CO2 on O-terminated TiN(111), with 1 ML O in the next-layer N sites and 1/3 of the O atoms capped by H, molecular adsorption, coverage 1.08 nm⁻² | r²SCAN+rVV10 (remark: an idealized termination) | distortion energy of the surface on adsorption: 0.01 eV | adsorbate contribution to the deformation energy: 0.01 eV | interaction energy between the distorted adsorbate and distorted surface: -0.47 eV | change in nonlocal dispersion energy on adsorption: -0.16 eV | change in zero-point vibrational energy on adsorption: 0.02 eV | harmonic wavenumber of the highest-frequency adsorbate mode: 2413 cm-1
Si2H6 adsorbed on Si(100)-(2×1), with one H on each dimer atom, coverage 0.85 per nm², intact | r²SCAN+rVV10 | distortion energy of the surface on adsorption: 0.01 eV | adsorbate contribution to the deformation energy: 0.05 eV | interaction energy between the distorted adsorbate and distorted surface: -0.40 eV | change in nonlocal dispersion energy on adsorption: -0.26 eV